compound, space group, theory, magnetic moment [μ_B/atom]
IrLa₂O₆Pd, Ima2, r2SCAN, 0.10